Simulation summary

Calculations on Na2TlGdO4 (space group Fmmm) with DFT-r2SCAN yield a Gd–O nearest-neighbor distance of 2.25 angstrom, a Tl–O nearest-neighbor distance of 2.27 angstrom and a Na–O nearest-neighbor distance of 2.43 angstrom.

Calculations on Sr2PtCu3 (space group Pmm2) with DFT-r2SCAN yield a closest Cu–Cu contact distance of 2.41 angstrom, a Pt–Cu nearest-neighbor distance of 2.49 angstrom, a Sr–Cu nearest-neighbor distance of 3.20 angstrom and a Sr–Pt nearest-neighbor distance of 3.20 angstrom.

With DFT-r2SCAN, we obtain for Rb3Eu(BO3)2 (space group Pnnm) a B–O nearest-neighbor distance of 1.39 angstrom, a Eu–O nearest-neighbor distance of 2.34 angstrom and a Rb–O nearest-neighbor distance of 2.83 angstrom.

With r2SCAN+rVV10, we obtain for C12H8AgF6N6P (space group P-1) a C–H nearest-neighbor distance of 1.08 angstrom, a closest N–N contact distance of 1.31 angstrom, a C–N nearest-neighbor distance of 1.33 angstrom, a P–F nearest-neighbor distance of 1.61 angstrom and an Ag–N nearest-neighbor distance of 2.21 angstrom.

With r2SCAN+U, we obtain for Ba2PuO2(AsO4)2 (space group C2/m) an As–O nearest-neighbor distance of 1.67 angstrom, a Pu–O nearest-neighbor distance of 1.74 angstrom and a Ba–O nearest-neighbor distance of 2.63 angstrom.

With DFT-r2SCAN, we obtain for TiAgB (space group R3m) a closest B–B contact distance of 1.74 angstrom, a Ti–B nearest-neighbor distance of 2.33 angstrom and a Ti–Ag nearest-neighbor distance of 2.88 angstrom.

With DFT-r2SCAN, we obtain for ScCoSn4 (space group I4/mcm) a Co–Sn nearest-neighbor distance of 2.73 angstrom and a Sc–Sn nearest-neighbor distance of 3.03 angstrom.

Calculations on Ca3Fe2Cu2As4 (space group P2/c) with DFT-r2SCAN yield a Cu–As nearest-neighbor distance of 2.36 angstrom, a Fe–As nearest-neighbor distance of 2.43 angstrom and a Ca–As nearest-neighbor distance of 2.94 angstrom.